Relaxed structures from a DFT study of these cases:
- Se on Si's site with added H near the interface of SiO2 on Si(001)
- Se on Si's site near the interface of SiO2 on Si(001)

They can include metastable forms and reference structures, such as a clean host or a free molecule. Learned potentials proposed many of the starting structures, and made any amorphous part.

A periodic cell (H6O86SeSi165, charge +2), relaxed in r2SCAN:
258
Lattice="12.1738 0 0 0 12.1738 0 -0.3008 0.1299 29.8115" pbc="T T T"
O 0.983 8.315 0.004
O 5.981 6.07 0.095
Si 9.376 11.238 0.11
O 3.815 1.381 0.212
Si 2.477 8.941 0.396
Si 2.265 0.915 0.528
O 10.421 10.062 0.473
Si 4.493 5.547 0.625
Si 11.749 7.663 0.632
Si 7.126 10.562 0.615
Si 5.297 1.914 0.682
Si 11.914 3.903 0.716
Si 7.47 6.619 0.654
Si 9.566 3.27 0.875
O 9.903 0.273 1.037
Si 2.329 10.976 1.671
Si 3.529 7.333 1.818
Si 6.12 0.073 1.91
Si 1.119 2.43 1.936
Si 7.209 8.588 1.921
Si 10.916 9.418 1.917
Si 8.421 4.959 2.016
Si 12.115 5.855 1.982
Si 4.831 3.731 2.056
Si 9.669 1.389 2.212
Si 4.178 11.559 3.132
Si 5.332 8.009 3.23
Si 0.518 10.418 3.152
Si 2.924 3.14 3.298
Si 1.775 6.638 3.253
Si 9.042 9.092 3.322
Si 7.805 0.688 3.422
Si 11.587 1.786 3.442
Si 6.65 4.283 3.395
Si 10.251 5.551 3.372
Si 3.547 1.22 4.545
Si 1.126 8.55 4.529
Si 5.997 6.179 4.626
Si 4.753 9.804 4.616
Si 10.876 3.68 4.684
Si 2.37 4.914 4.712
Si 9.651 7.339 4.746
Si 8.441 10.963 4.658
Si 12.124 12.11 4.713
Si 7.204 2.481 4.776
Si 1.78 0.612 6.001
Si 5.328 1.835 6.007
Si 0.523 4.307 6.032
Si 4.207 5.53 6.024
Si 7.799 6.737 6.047
Si 11.52 7.975 6.002
Si 2.928 9.161 5.959
Si 6.591 10.373 5.999
Si 10.255 11.565 6.037
Si 9.062 3.074 6.066
Si 9.657 1.237 7.393
Si 1.142 2.456 7.353
Si 4.777 3.681 7.367
Si 8.422 4.904 7.4
Si 12.095 6.138 7.37
Si 3.565 7.356 7.36
Si 7.199 8.562 7.394
Si 10.87 9.758 7.4
Si 2.354 10.972 7.367
Si 5.979 12.197 7.369
Si 7.805 0.65 8.731
Si 11.493 1.86 8.728
Si 2.958 3.079 8.722
Si 6.596 4.269 8.749
Si 10.265 5.526 8.728
Si 1.747 6.728 8.724
Si 0.518 10.407 8.734
Si 4.16 11.585 8.74
Si 5.38 7.944 8.752
Si 9.031 9.161 8.757
Si -0.088 0.057 10.105
Si 3.561 1.262 10.091
Si 7.211 2.465 10.124
Si 10.877 3.697 10.087
Si 2.36 4.901 10.088
Si 5.986 6.101 10.112
Si 9.61 7.305 10.106
Si 1.113 8.554 10.056
Si 4.794 9.775 10.102
Si 8.424 11.011 10.092
Si 11.451 7.977 11.412
Si 2.917 9.184 11.41
Si 10.244 11.648 11.449
Si 1.733 0.679 11.457
Si 5.371 1.859 11.478
Si 9.058 3.094 11.457
Si 0.57 4.245 11.456
Si 4.163 5.461 11.495
Si 7.801 6.684 11.499
Si 6.601 10.422 11.461
Si 11.969 6.07 12.686
Si 3.658 7.399 12.734
Si 9.669 1.306 12.84
Si 7.177 8.564 12.764
Si 10.802 9.787 12.759
Si 2.352 11.008 12.754
Si 6.007 0.066 12.856
Si 1.131 2.456 12.91
Si 4.766 3.651 12.901
Si 8.415 4.849 12.886
Si 0.498 10.384 14.026
Si 8.969 9.211 14.121
Si 4.145 11.582 14.147
Si 7.845 0.756 14.202
Si 10.3 5.487 14.205
Se 1.699 6.687 14.194
Si 5.384 8.012 14.196
Si 11.463 1.885 14.272
Si 2.968 2.988 14.313
Si 6.576 4.212 14.284
Si 6.056 6.185 15.443
Si 9.718 7.408 15.408
Si 1.114 8.662 15.5
Si 8.411 11.069 15.475
Si -0.108 12.126 15.485
Si 4.831 9.833 15.57
Si 3.569 1.09 15.682
Si 10.826 3.704 15.686
Si 2.187 4.722 15.75
Si 7.117 2.397 15.782
Si 7.964 6.636 16.671
O 3.262 5.274 16.805
Si 11.336 8.345 16.783
Si 2.936 9.318 16.827
Si 6.49 10.981 16.814
Si 10.326 11.304 16.809
Si 8.811 3.577 16.939
Si 1.775 12.231 16.862
Si 5.525 1.069 17.038
Si 0.365 4.404 17.203
O 8.261 5.108 17.171
Si 4.784 5.694 17.308
O 10.822 9.802 17.291
O 2.275 10.73 17.305
O 7.716 7.671 17.896
H 5.389 4.513 17.98
H 10.098 12.132 18.019
O 11.702 7.522 18.121
O 3.16 8.357 18.128
O 1.018 3.245 18.16
O 6.979 10.255 18.207
O 1.305 0.68 18.285
O 9.199 3.125 18.458
Si 11.803 6.046 18.772
Si 4.321 7.415 18.812
Si 7.09 8.786 18.889
Si 1.589 2.051 19.088
O 10.299 5.517 19.055
Si 4.607 1.355 19.249
O 3.199 2.202 19.241
O 5.572 8.354 19.23
Si 9.64 4.154 19.652
O 4.321 12.017 19.805
O 0.491 6.188 20.121
O 5.623 2.144 20.223
O 3.765 6.722 20.164
O 8.032 8.859 20.181
O 0.803 1.973 20.49
O 10.806 3.433 20.47
O 8.372 4.603 20.499
H 2.183 10.941 20.623
O 6.055 5.716 20.856
O 10.593 0.9 21.14
O 8.008 1.5 21.08
Si 3.507 11.373 21.085
Si 11.546 2.212 21.213
O 8.738 11.178 21.159
H 1.87 8.638 21.334
Si 6.557 2.03 21.548
Si 4.683 6.351 21.462
Si 7.245 4.919 21.595
Si 0.568 6.815 21.627
Si 8.212 9.705 21.556
Si 9.116 0.477 21.673
O 4.266 10.097 21.712
O 1.811 7.824 21.836
O 11.345 7.562 21.966
O 3.358 0.348 22.209
O 6.706 3.508 22.184
O 5.07 7.679 22.275
O 6.784 9.747 22.292
O 3.969 5.22 22.357
O 9.304 9.05 22.518
O 5.876 1.036 22.637
O 0.801 5.577 22.629
Si 5.289 9.237 22.619
O 11.778 2.659 22.742
O 7.774 5.844 22.809
Si 4.356 1.114 23.228
O 3.928 2.662 23.184
O 9.957 4.541 23.198
Si 10.478 8.186 23.182
O 9.026 0.583 23.281
Si 3.878 4.204 23.616
Si 10.999 3.51 23.882
Si 8.977 5.641 23.874
O 9.802 7.01 24.073
Si 1.092 5.27 24.187
O 11.394 9.081 24.18
O 5.047 9.441 24.213
O 2.453 4.436 24.329
O 11.306 0.23 24.442
Si 9.864 0.938 24.609
O 4.271 0.42 24.69
O 5.057 4.504 24.689
O 10.117 2.52 24.795
O -0.103 4.334 24.763
O 1.719 11.987 24.937
O 1.18 6.653 24.998
O 4.823 7.048 25.148
O 8.43 5.116 25.288
Si 5.471 8.494 25.467
O 7.098 8.454 25.601
Si 0.24 12.141 25.58
Si 11.226 9.344 25.786
Si 3.099 12.254 25.759
O 9.084 0.43 25.902
Si 4.965 5.612 25.869
O 9.626 9.4 26.012
O -0.214 10.723 26.256
O 0.328 1.295 26.549
Si 1.147 7.351 26.456
O 2.297 8.489 26.498
O 11.893 8.11 26.615
Si 8.127 9.239 26.585
O 2.924 1.372 26.729
O 3.312 10.981 26.725
Si 7.768 5.051 26.753
O 3.698 5.237 26.778
O 6.303 5.729 26.758
O 7.498 10.717 26.801
O 4.853 8.97 26.891
O 7.47 3.522 27.168
Si 8.292 12.073 27.181
Si 3.347 9.457 27.251
Si 1.566 1.908 27.443
O 1.762 3.527 27.61
O 1.39 6.179 27.568
O 7.267 1.001 27.752
Si 2.485 4.986 27.803
O 8.747 5.83 27.788
O 8.248 8.456 27.993
Si 7.286 2.487 28.386
O 9.34 11.726 28.364
Si 8.766 7.133 28.782
O 3.037 9.367 28.843
O 1.27 1.197 28.875
H -0.15 4.28 29.124
O 5.894 2.597 29.227
H 6.038 10.472 29.184
O 8.559 2.763 29.342
O 3.154 5.145 29.277
O 10.291 7.388 29.332

A periodic cell (H6O86SeSi165, charge +1, net moment 1 μB), relaxed in r2SCAN:
258
Lattice="12.1738 0 0 0 12.1738 0 -0.3008 0.1299 29.8115" pbc="T T T"
O 5.964 6.086 0.09
Si 9.348 11.25 0.124
O 3.796 1.401 0.204
Si 2.452 8.958 0.395
Si 2.248 0.93 0.529
O 10.395 10.075 0.476
Si 4.477 5.562 0.622
Si 11.722 7.68 0.624
Si 7.1 10.577 0.62
Si 5.279 1.936 0.673
Si 11.891 3.919 0.712
Si 7.454 6.628 0.653
Si 9.546 3.286 0.879
O 9.881 0.288 1.042
Si 2.305 10.993 1.669
Si 3.504 7.348 1.81
Si 6.096 0.095 1.906
Si 1.097 2.447 1.931
Si 7.189 8.599 1.918
Si 10.893 9.431 1.921
Si 8.4 4.974 2.019
Si 12.088 5.873 1.975
Si 4.811 3.748 2.052
Si 9.647 1.406 2.216
Si 4.152 11.581 3.127
Si 1.747 6.658 3.246
Si 5.308 8.025 3.223
Si 0.493 10.438 3.151
Si 2.9 3.163 3.291
Si 9.018 9.109 3.323
Si 7.78 0.709 3.421
Si 11.565 1.809 3.441
Si 6.626 4.301 3.393
Si 10.229 5.573 3.373
Si 3.52 1.244 4.538
Si 1.101 8.57 4.526
Si 5.97 6.196 4.621
Si 4.725 9.824 4.606
Si 10.851 3.702 4.685
Si 2.342 4.936 4.705
Si 9.627 7.36 4.749
Si 8.414 10.983 4.656
Si 12.098 12.133 4.71
Si 7.18 2.501 4.774
Si 1.754 0.64 5.995
Si 5.299 1.861 5.998
Si 0.496 4.332 6.032
Si 4.177 5.554 6.016
Si 7.771 6.752 6.042
Si 11.496 8 6.004
Si 2.902 9.184 5.953
Si 6.558 10.394 5.989
Si 10.228 11.59 6.034
Si 9.035 3.096 6.067
Si 5.947 0.049 7.355
Si 9.632 1.259 7.394
Si 1.115 2.481 7.352
Si 4.745 3.705 7.358
Si 8.393 4.924 7.403
Si 12.067 6.162 7.372
Si 3.534 7.378 7.353
Si 7.159 8.579 7.377
Si 10.846 9.789 7.4
Si 2.331 11.001 7.357
Si 7.77 0.671 8.719
Si 11.467 1.891 8.73
Si 2.931 3.107 8.719
Si 6.557 4.296 8.745
Si 10.236 5.549 8.732
Si 1.719 6.753 8.722
Si 5.346 7.965 8.747
Si 8.99 9.175 8.728
Si 0.499 10.45 8.732
Si 4.135 11.615 8.732
Si 1.087 8.592 10.04
Si -0.099 0.101 10.117
Si 3.537 1.291 10.086
Si 7.172 2.486 10.11
Si 10.862 3.724 10.097
Si 2.333 4.925 10.088
Si 5.938 6.121 10.117
Si 9.566 7.338 10.091
Si 4.757 9.803 10.087
Si 8.382 11.017 10.062
Si 9.018 3.118 11.433
Si 11.41 8.018 11.371
Si 2.892 9.216 11.395
Si 6.57 10.429 11.447
Si 10.202 11.652 11.402
Si 1.724 0.749 11.485
Si 5.342 1.884 11.479
Si 0.549 4.294 11.47
Si 4.12 5.493 11.512
Si 7.76 6.705 11.489
Si 11.984 6.164 12.658
Si 3.556 7.426 12.75
Si 10.767 9.813 12.732
Si 2.318 11.039 12.738
Si 5.976 0.071 12.838
Si 9.611 1.297 12.772
Si 7.123 8.572 12.77
Si 4.728 3.669 12.911
Si 8.385 4.87 12.87
Si 1.147 2.54 12.965
Si 0.455 10.433 14.005
Si 10.295 5.522 14.129
Si 8.941 9.213 14.095
Si 4.127 11.56 14.13
Si 7.814 0.758 14.181
Si 11.403 1.868 14.17
Se 1.668 6.744 14.166
Si 5.322 7.999 14.196
Si 6.547 4.238 14.279
Si 3.002 3.045 14.431
Si 9.69 7.403 15.373
Si 1.073 8.701 15.436
Si 8.388 11.066 15.448
Si 10.726 3.66 15.53
Si 6.01 6.193 15.477
Si -0.144 12.167 15.455
Si 3.576 1.073 15.65
Si 4.777 9.82 15.574
Si 7.08 2.397 15.763
Si 2.744 4.695 16.113
O 11.956 3.796 16.601
Si 7.951 6.628 16.658
Si 11.315 8.351 16.737
Si 1.749 0.131 16.824
Si 2.847 9.375 16.828
Si 6.47 10.947 16.785
Si 10.303 11.311 16.779
Si 8.783 3.578 16.891
Si 5.522 1.025 17.013
O 8.26 5.109 17.181
Si 4.594 5.556 17.204
O 10.798 9.808 17.252
O 2.227 10.806 17.343
Si 0.924 4.497 17.531
O 7.813 7.671 17.897
H 5.333 4.498 17.96
H 10.065 12.126 17.996
O 11.678 7.529 18.075
O 3.064 8.361 18.107
O 1.257 0.913 18.159
O 6.952 10.219 18.184
O 9.248 3.098 18.383
O 1.331 3.492 18.743
Si 4.207 7.343 18.703
Si 11.962 6.102 18.781
Si 7.051 8.738 18.838
O 10.516 5.388 18.993
O 5.53 8.225 19.013
Si 4.743 1.209 19.275
Si 1.697 2.015 19.257
O 3.298 1.943 19.435
Si 9.764 4.079 19.584
O 4.568 11.861 19.855
O 5.763 2.06 20.194
O 0.549 6.382 20.163
O 3.773 6.754 20.17
O 7.876 8.819 20.213
O 10.844 3.248 20.42
O 8.513 4.611 20.44
H 2.257 11.027 20.515
O 0.859 1.74 20.608
O 6.139 5.715 20.754
O 8.113 1.501 21.135
Si 3.584 11.31 21.058
O 10.646 0.76 21.24
Si 11.586 2.083 21.244
H 2.478 8.012 21.228
O 8.696 11.138 21.15
Si 4.775 6.318 21.399
Si 6.648 2.028 21.549
Si 7.348 4.928 21.497
Si 8.136 9.683 21.561
Si 9.142 0.399 21.716
Si 0.584 6.95 21.672
O 4.197 9.961 21.698
O 1.753 8.046 21.859
O 11.347 7.646 22.026
O 6.781 3.538 22.108
O 3.487 0.279 22.199
O 4.061 5.175 22.28
O 5.145 7.621 22.266
O 6.731 9.789 22.337
O 9.22 9.018 22.53
O 0.78 5.658 22.629
Si 5.263 9.19 22.628
O 5.956 1.091 22.684
O 11.793 2.641 22.742
O 7.833 5.862 22.729
Si 4.416 1.109 23.223
O 3.93 2.643 23.157
O 9.986 4.555 23.198
Si 10.432 8.223 23.214
O 9.016 0.475 23.327
Si 3.904 4.194 23.561
Si 8.985 5.65 23.849
Si 11.014 3.502 23.866
O 9.793 7.021 24.102
O 2.476 4.476 24.246
Si 1.096 5.289 24.163
O 11.325 9.142 24.209
O 4.995 9.401 24.216
O 11.315 0.228 24.456
Si 9.865 0.92 24.62
O 4.29 0.441 24.699
O -0.073 4.318 24.742
O 5.059 4.49 24.665
O 10.103 2.512 24.756
O 1.18 6.651 25.012
O 1.728 11.989 24.951
O 4.804 7.03 25.148
O 8.386 5.119 25.245
Si 5.446 8.476 25.475
O 7.075 8.466 25.608
Si 0.247 12.144 25.592
Si 11.203 9.367 25.819
Si 3.113 12.268 25.76
O 9.101 0.453 25.938
Si 4.947 5.587 25.853
O 9.606 9.417 26.074
O -0.216 10.737 26.288
O 0.328 1.308 26.546
Si 1.137 7.364 26.46
O 2.277 8.512 26.496
O 11.88 8.118 26.617
Si 8.092 9.257 26.602
O 2.924 1.384 26.734
Si 7.755 5.061 26.725
O 3.333 10.994 26.725
O 3.674 5.207 26.751
O 6.278 5.712 26.751
O 7.47 10.742 26.794
O 4.833 8.953 26.901
O 7.481 3.532 27.159
Si 8.274 12.088 27.189
Si 3.335 9.47 27.253
Si 1.562 1.916 27.445
O 1.743 3.536 27.613
O 1.39 6.197 27.576
O 8.73 5.867 27.746
O 7.246 1.019 27.751
Si 2.474 4.99 27.798
O 8.188 8.477 28.014
Si 7.271 2.506 28.381
O 9.309 11.732 28.378
Si 8.738 7.148 28.773
O 3.014 9.387 28.842
O 1.258 1.201 28.872
H -0.18 4.298 29.118
O 5.874 2.622 29.214
H 6.022 10.493 29.182
O 8.538 2.778 29.345
O 3.154 5.153 29.264
O 10.265 7.412 29.316
O 0.656 8.465 29.808

A periodic cell (H6O86SeSi165), relaxed in r2SCAN:
258
Lattice="12.1738 0 0 0 12.1738 0 -0.3008 0.1299 29.8115" pbc="T T T"
O 5.969 6.063 0.095
Si 9.354 11.245 0.111
O 3.802 1.387 0.205
Si 2.461 8.946 0.401
Si 2.252 0.922 0.535
O 10.411 10.081 0.472
Si 4.481 5.548 0.636
Si 11.729 7.673 0.631
Si 7.109 10.561 0.624
Si 5.282 1.918 0.691
Si 11.902 3.905 0.728
Si 7.456 6.61 0.668
Si 9.554 3.278 0.889
O 9.876 0.296 1.016
Si 2.313 10.98 1.673
Si 3.513 7.335 1.821
Si 6.105 0.075 1.917
Si 1.107 2.431 1.948
Si 7.195 8.582 1.925
Si 10.901 9.426 1.919
Si 8.406 4.958 2.033
Si 12.097 5.863 1.982
Si 4.815 3.731 2.067
Si 9.654 1.391 2.218
Si 4.161 11.56 3.138
Si 5.318 8.005 3.237
Si 0.507 10.414 3.159
Si 2.912 3.138 3.313
Si 1.759 6.637 3.258
Si 9.03 9.084 3.323
Si 7.794 0.684 3.428
Si 11.573 1.781 3.45
Si 6.633 4.277 3.409
Si 10.239 5.551 3.384
Si 1.113 8.546 4.54
Si 3.536 1.216 4.56
Si 5.981 6.174 4.639
Si 4.733 9.803 4.618
Si 10.864 3.677 4.695
Si 2.356 4.913 4.722
Si 8.426 10.952 4.658
Si 12.115 12.104 4.719
Si 7.191 2.472 4.788
Si 9.64 7.338 4.758
Si 1.771 0.604 6.016
Si 5.317 1.828 6.027
Si 0.511 4.303 6.046
Si 4.193 5.526 6.04
Si 11.511 7.966 6.017
Si 2.918 9.152 5.971
Si 6.571 10.37 5.997
Si 10.244 11.545 6.032
Si 9.048 3.068 6.077
Si 7.785 6.734 6.057
Si 9.653 1.214 7.38
Si 1.129 2.447 7.363
Si 4.764 3.674 7.386
Si 8.411 4.902 7.413
Si 12.088 6.131 7.391
Si 3.551 7.349 7.38
Si 7.176 8.566 7.392
Si 10.861 9.753 7.412
Si 2.344 10.959 7.382
Si 5.968 12.184 7.386
Si 7.81 0.64 8.729
Si 11.472 1.843 8.721
Si 2.941 3.077 8.738
Si 10.253 5.516 8.742
Si 9.007 9.15 8.746
Si 6.583 4.274 8.771
Si 1.741 6.721 8.753
Si 5.373 7.935 8.77
Si 0.517 10.386 8.755
Si 4.153 11.557 8.764
Si -0.087 0.051 10.107
Si 3.55 1.246 10.091
Si 7.232 2.46 10.118
Si 10.889 3.673 10.082
Si 2.326 4.881 10.117
Si 9.601 7.317 10.095
Si 1.075 8.534 10.096
Si 4.769 9.742 10.144
Si 8.423 11 10.092
Si 5.968 6.103 10.154
Si 5.386 1.846 11.441
Si 11.429 7.867 11.431
Si 1.73 0.677 11.478
Si 9.068 3.107 11.466
Si 0.499 4.318 11.467
Si 4.128 5.467 11.526
Si 7.82 6.673 11.509
Si 2.892 9.131 11.463
Si 6.609 10.397 11.47
Si 10.252 11.623 11.453
Si 10.837 9.739 12.723
Si 6.005 0.062 12.831
Si 9.694 1.301 12.824
Si 0.08 6.17 12.794
Si 3.662 7.378 12.843
Si 7.248 8.563 12.786
Si 2.349 10.987 12.774
Si 1.161 2.517 12.868
Si 4.829 3.641 12.856
Si 8.484 4.873 12.932
Si 0.503 10.307 14.039
Si 10.456 5.533 14.111
Si 9.036 9.208 14.131
Si 4.155 11.576 14.145
Si 7.841 0.763 14.162
Si 11.518 1.888 14.228
Si 3.048 3.022 14.25
Si 5.464 8.017 14.196
Si 6.607 4.237 14.275
Se 2.457 6.952 14.925
Si 9.761 7.378 15.411
Si 8.389 11.082 15.433
Si -0.065 12.112 15.431
Si 6.022 6.167 15.501
Si 3.607 1.138 15.639
Si 10.958 3.739 15.618
Si 4.805 9.814 15.567
Si 1.051 8.734 15.705
Si 7.179 2.415 15.755
Si 2.679 4.741 15.821
Si 7.991 6.596 16.651
Si 10.289 11.449 16.73
Si 1.807 0.141 16.833
Si 6.473 10.958 16.79
Si 8.934 3.572 16.891
Si 11.192 8.459 16.93
Si 2.898 9.45 16.909
Si 5.563 1.078 17.012
Si 0.681 4.343 16.97
Si 4.479 5.537 17.147
O 8.338 5.08 17.167
O 10.69 9.959 17.294
O 2.455 10.932 17.449
O 0.422 5.836 17.58
H 10.063 0.181 17.887
H 5.101 4.412 17.913
O 7.874 7.652 17.894
O 1.21 0.849 18.172
O 3.124 8.451 18.203
O 6.916 10.183 18.185
O 1.022 3.427 18.285
O 9.279 3.1 18.427
O 11.325 7.851 18.437
Si 4.196 7.325 18.699
Si 7.074 8.699 18.822
Si 11.739 6.355 18.855
O 10.424 5.449 19.001
O 5.585 8.102 19.015
Si 1.576 2.128 19.075
Si 4.618 1.363 19.213
O 3.193 2.192 19.233
Si 9.698 4.141 19.607
O 4.356 12.037 19.819
O 5.618 2.164 20.21
O 0.468 6.345 20.175
O 3.738 6.742 20.168
O 7.894 8.825 20.204
O 8.417 4.644 20.427
O 0.804 1.976 20.489
O 10.772 3.414 20.533
H 2.16 11.01 20.582
O 6.082 5.719 20.808
O 8.004 1.467 21.061
H 2.443 7.964 21.142
O 8.744 11.15 21.141
Si 3.487 11.394 21.056
O 10.604 0.873 21.155
Si 11.551 2.196 21.218
Si 4.726 6.359 21.418
Si 6.564 2.036 21.518
Si 7.292 4.928 21.528
Si 8.153 9.7 21.541
Si 9.117 0.451 21.656
Si 0.565 6.936 21.675
O 4.23 10.097 21.679
O 1.745 8.029 21.803
O 6.761 3.52 22.133
O 11.341 7.641 22.055
O 3.362 0.351 22.212
O 5.093 7.7 22.227
O 4.013 5.244 22.338
O 6.745 9.822 22.313
O 9.217 9.028 22.531
O 5.877 1.077 22.64
O 0.79 5.657 22.641
Si 5.259 9.265 22.596
O 11.79 2.642 22.754
O 7.802 5.851 22.759
Si 4.351 1.136 23.215
O 3.914 2.686 23.173
O 9.974 4.56 23.212
Si 10.416 8.228 23.23
O 9.018 0.564 23.269
Si 3.884 4.23 23.595
Si 11.007 3.508 23.876
Si 8.967 5.649 23.865
O 9.766 7.028 24.113
Si 1.083 5.302 24.183
O 11.309 9.145 24.228
O 5.001 9.441 24.194
O 2.461 4.492 24.299
O 11.29 0.229 24.458
Si 9.845 0.937 24.599
O 4.255 0.453 24.686
O 5.051 4.512 24.688
O 10.105 2.521 24.78
O -0.088 4.331 24.754
O 1.149 6.671 25.022
O 1.7 11.995 24.955
O 4.805 7.056 25.13
O 8.382 5.112 25.263
Si 5.441 8.508 25.45
O 7.068 8.485 25.598
Si 0.222 12.158 25.599
Si 11.187 9.378 25.837
Si 3.088 12.276 25.758
O 9.055 0.437 25.892
Si 4.946 5.625 25.863
O 9.592 9.426 26.089
O -0.238 10.752 26.301
Si 1.123 7.377 26.475
O 2.267 8.521 26.496
O 0.313 1.322 26.551
O 11.869 8.135 26.639
Si 8.077 9.258 26.614
O 2.908 1.394 26.728
Si 7.746 5.071 26.742
O 3.311 11.005 26.725
O 3.674 5.257 26.767
O 6.281 5.751 26.754
O 7.452 10.742 26.81
O 4.824 8.977 26.877
O 7.447 3.548 27.177
Si 8.267 12.089 27.18
Si 3.327 9.479 27.253
Si 1.553 1.929 27.45
O 1.746 3.55 27.604
O 1.381 6.207 27.585
O 7.254 1.029 27.747
Si 2.472 5.005 27.808
O 8.734 5.865 27.756
O 8.174 8.463 28.016
Si 7.272 2.509 28.396
O 9.314 11.729 28.359
Si 8.737 7.143 28.789
O 3.02 9.379 28.841
O 1.259 1.213 28.875
H -0.17 4.275 29.131
O 5.878 2.607 29.232
H 6.026 10.476 29.188
O 8.548 2.785 29.342
O 3.151 5.148 29.274
O 10.267 7.414 29.319
O 0.666 8.452 29.808
